First-principles data

| Crystal | Case | Method | Remark | Vacuum-level shift ΔE_vac from the unmodified surface, with the slab-interior potential as reference [eV] |
|---|---|---|---|---|
| fluorinated rutile SnO2(110) with 4.7 terminal F/nm² and 4.7 bridging F/nm², plus 4.7 adsorbed HF/nm² | 1.29 nm² supercell | HSE06//r2SCAN+rVV10 | a rebuilt layer, which a real surface needn't reach; sensitive to the slab's thickness | -0.32 |
| a rearranged form of amorphous HfO2 with F, after adsorbing 1.7 HF per nm² | 1.20 nm² cell | HSE06//r2SCAN+rVV10 | a rebuilt layer, which a real surface needn't reach; one patch of a glass that a learned potential made | -0.77 |